r2SCAN+SOC predicts that holes in CsCl-type CaO has a Seebeck coefficient at 600 K and a carrier concentration of 1e+18 cm⁻³ of 701 μV/K, a Seebeck coefficient at 600 K and a carrier concentration of 1e+19 cm⁻³ of 503 μV/K, a Seebeck coefficient at 600 K and a carrier concentration of 1e+20 cm⁻³ of 308 μV/K and a Seebeck coefficient at 600 K and a carrier concentration of 1e+21 cm⁻³ of 140 μV/K.

r2SCAN+SOC predicts that Ba2LaAg5Se6 (C2/m) has a ni(900 K) of 1e+16 per cm³.